* NbSiP (space group P4/nmm), +4.5% shear strain between [001] and [110]: PET-OMAD-S (machine-learned potential) (remark: without LO-TO splitting) highest optical phonon frequency at Γ 460 1/cm
* hexagonal V2TaC3 (space group P-6m2): hybrid DFT (HSE06) magnetic moment 0.42 μB per atom
* CrMn2Ni (space group Fm-3m), +3.6% biaxial strain in the (001) plane, other dimensions held: DFT (r2SCAN) average DOS within approximately ±0.2 eV of the Fermi level 0.438 states/eV per atom, average Fermi velocity 2.125 10⁵ m/s, spin polarisation near the Fermi level 75.01 %, largest local spin magnetic moment μ_spin 3.910 Bohr magnetons, strain energy per atom 2.344 meV atom⁻¹, avg. in-plane stress (+ = tension) 0.745 GPa
* cubic ZnPdRhAl (space group F-43m): hybrid DFT (HSE06) theoretical VBM–CBM gap 0.00 eV